{"formula": "the Σ83 (735)[11-2] symmetric tilt grain boundary in rock-salt MgO", "xc": "hybrid DFT (HSE06)", "remark": "not checked against measurements", "work of separation, W_sep [J/m²]": 2.20}
{"formula": "amorphous In-Ga-Zn-O (In:Ga:Zn = 5:1:6)", "case": "Zn atom (bonded to 4 O and 1 H; to 4 O without the defect; 1.91 Å from the defect) at interstitial H (charge -1; as H on metal; nearest metals In at 1.9 Å, Zn at 1.9 Å, Zn at 3.0 Å, In at 3.1 Å and In at 3.3 Å)", "xc": "DFT (r2SCAN)", "remark": "not checked against measurements; a learned potential made the glass; usually not the lowest form at this charge; without the cell's charged background, about 0.2 eV higher per unit of positive charge; with the core hole its sign may differ", "initial-state Zn 1s binding energy relative to the average for zinc in the defect-free film [eV]": -0.02, "initial-state Zn 1s core-level shift (CLS) from the same atom's binding energy in the pristine structure [eV]": 0.19}
{"formula": "CH₃CH₂CHC adsorbed on the Al/Rh-terminated RhAl(110) surface", "xc": "r2SCAN+rVV10//rev-vdW-DF2", "remark": "the same calculation in rev-vdW-DF2 missed its lab check", "reaction energy of formation from gaseous CH₄ and gaseous H₂ [eV]": 4.01}
{"formula": "titanium aluminum carbide Ti₂AlC", "sg": "P6₃/mmc", "case": "H interstitial migration, (001) in-plane diffusion, highest-lying saddle configuration, hydrogen neighboured by 1 Al and 2 Ti", "xc": "DFT (r2SCAN)", "ħω of H (softer of two modes perpendicular to the path, fixed host) [meV]": 181, "ħω of H (stiffer of two modes perpendicular to the path, fixed host) [meV]": 199}